Computed values

Compound  Symmetry  System  Method  Remark  Density of states within about 0.4 eV of the Fermi level [states/eV per atom]
BaCa2Mg9  R-3m  -  TASK  -  0.498
La₆Bi₂AsTe₃  P1̄, triclinic  -  DFT-PBEsol  -  0.463
Sc₂ZrZn  P4/mmm, tetragonal  -  TM  -  1.034
Sc₅Ir₆Sn  C2/m, monoclinic  -  DFT-PBEsol  -  0.316
Sc₂Ir₅P₂  P4/mmm, tetragonal  neutral Ir vacancy (V_Ir) (14-fold site), supercell size: 36 atoms  DFT-PBEsol  -  0.378
SnGe₄  C2/m, monoclinic  Sb-for-Sn substitution (Sb_Sn), substitution level 1/6  DFT-PBEsol  -  0.221
LaGaAl₃  I4mm, tetragonal  neutral La on the Al site (La_Al) (4-fold site), supercell size: 45 atoms  DFT-HSE06  -  0.392
Hf₂IrAl₃  R3̄m, rhombohedral  neutral Hf vacancy (V_Hf), supercell size: 24 atoms  DFT-HSE06  -  0.485
La₂ScAg  P4mm, tetragonal  neutral Ag on the Sc site (Ag_Sc), supercell size: 32 atoms  r2SCAN+SOC  -  1.247
Ta2WMo2  Fmm2  neutral Ta-on-W antisite, 35-atom cell  DFT-HSE06  -  0.539
Ti₃AlC₂  P6₃/mmc, hexagonal  Sb-for-Ti substitution (Sb_Ti) (3-fold site), substitution level 1/24  DFT-r2SCAN  -  0.315
Nb₂Ir₉Rh  P4/mmm, tetragonal  -  DFT-HSE06  -  0.570
CrSnO2  P63/mmc  -  DFT-PBEsol  doubtful  0.212
Ba₂Ir₂SnSi  P4mm, tetragonal  Bi-for-Sn substitution (Bi_Sn), substitution level 1/4  DFT-HSE06  -  0.484
Zr6IrSb2  P31m  -  DFT-PBEsol  -  0.800
Ni₇Sn₈  P2/m, monoclinic  neutral Sn self-interstitial (Snᵢ), supercell size: 30 atoms  SOGGA  -  0.388